Simulation summary

crystal & symmetry & system & functional & remark & result \\
\hline
trifluoroacetylacetone (enol) adsorbed on α-cristobalite SiO2(101) with 4.9 single silanols per nm² & - & intact molecule, surface coverage 0.61 nm^-2 & ωB97M-V//r2SCAN+rVV10 & the same calculation in r2SCAN+rVV10 missed its lab check & adsorption energy (negative if bound) -0.91 eV \\
a-InGaZnO (In:Ga:Zn = 3:1:2) & - & O atom (bonded to 3 In and 1 Ga at 2.00 to 2.45 Å), defect-free, melt-quenched sample 6 & HSE06 on r2SCAN geometries & such values missed their lab check; a learned potential made the glass & ¹⁷O quadrupole coupling C_Q (eQV_zz/h) -2.06 MHz \\
tetragonal Si$_{2}$W & I4/mmm, no. 139 & unsupported (110) film with a thickness of 0.68 nm, made, 3-atomic-layer slab, ordered N adsorption on the top side at a coverage of 5.6 × 10¹⁴ atoms/cm² & r²SCAN & - & N height above the topmost atom of the film 1.06 angstrom; closest contact distance from adsorbed nitrogen to any silicon atom 1.84 angstrom; closest contact distance from adsorbed nitrogen to any tungsten atom 2.00 angstrom \\
Σ3 (111)[1-10] symmetric tilt grain boundary in fluorite NiSi2 & - & - & PBEsol + Landauer transport & the same calculation in r2SCAN missed its lab check on pure metals' clean boundaries & specific resistance (resistance × area) 3.80 fΩ m²; mean electron reflectance 69.9 %; Landauer conductance per unit cross-sectional area 0.1842 ×10¹⁵ S/m² \\
reaction H2* → 2 H* on Ru(0001) precovered with 1.9 dmbd per nm² & - & 1.59 nm² cell, dmbd: 2,3-dimethylbutadiene & optB88-vdW//rev-vdW-DF2 & the same calculation in rev-vdW-DF2 missed its lab check on clean surfaces' barriers; an adsorbed state may be short-lived & intrinsic activation energy of the surface step, from the adsorbed reactant 0.01 eV \\
orthorhombic B$_{2}$Mo$_{2}$Os & Pnnm, no. 58 & r²SCAN geometry, c < a < b setting & LAK & - & G/A (ballistic) across (001) 0.740 ×10¹⁵ S/m²; G/A (ballistic) across (100) 0.514 ×10¹⁵ S/m²; G/A (ballistic) across (010) 0.618 ×10¹⁵ S/m²; G/A (ballistic) across (110) 0.557 ×10¹⁵ S/m²; G/A (ballistic) across (101) 0.700 ×10¹⁵ S/m²; G/A (ballistic) across (011) 0.726 ×10¹⁵ S/m² \\
CuAl & C2/m & Cu on Al's site, the 2d Al site, cell with β = 125° & r2SCAN + dilute-defect thermodynamics & not checked against measurements & effective defect formation energy in the stoichiometric compound at low temperature 0.44 eV \\
aqueous reaction H2O2 + H16OSi10 (SMILES O[SiH]1[SiH]2[SiH2][SiH]3[SiH2][SiH]([SiH2]2)[SiH2][SiH]1[SiH2]3) → H2O + H16O2Si10 (SMILES O[Si]1(O)[SiH]2[SiH2][SiH]3[SiH2][SiH]([SiH2]2)[SiH2][SiH]1[SiH2]3) & - & 1 M in pure H2O, no dissociation, no explicit solvent waters & PBE0-D3(BJ)/SMD//B3LYP-D4 & checked against only a few measurements & ΔG$_{rxn}$ at 25 °C -424.9 kJ/mol \\
OH-terminated amorphous HfO$_{2}$ (6.7 OH nm⁻²) & - & reaction [C5H7O2]* + HfCp2Cl2 → Cl* + [C5H7O2]Hf(C5H5)2Cl* (HfCp2Cl2 = dichlorobis(cyclopentadienyl)hafnium) at a full inhibitor layer of acetylacetone (enol) (bound by Hacac + OH* → C5H7O2* + H2O; 3.3 per nm²), lateral cell area: 1.19 nm² & r2SCAN+rVV10 & not checked against measurements; from a constrained structure, not a true saddle; one patch of a glass that a learned potential made & transition-state energy referenced to the reactants at infinite separation 1.49 eV; energy barrier with respect to the adsorbed state 2.18 eV \\
a-InGaZnO (In:Ga:Zn = 1:1:2) & - & O atom (bonded to 1 In and 3 Zn at 1.95 to 2.12 Å), defect-free, melt-quenched sample 3 & r2SCAN with semicore states & such values missed their lab check; a learned potential made the glass & ¹⁷O quadrupole coupling C_Q (eQV_zz/h) 1.17 MHz \\
beta-Si3N4 & P63/m & Fe on Si's site, charge 0, spin 2, about Cs symmetry, nucleus: Si with 4 N at 1.73 to 1.74 Å, 3.02 Å from the atom with the most spin & PBEsol on HSE06 geometries & the ground state is unsure & net spin within the atom's Voronoi cell 0.011 electrons \\
diamond cubic Si & - & Au interstitial, charge state 0, total spin 1/2, approximate point group Td (-43m) & HSE & this charge is never the stable one; probably depends on the cell's size & summed spin population Σρ(Au) 0.13 electrons; summed spin population Σρ(Si) 0.87 electrons \\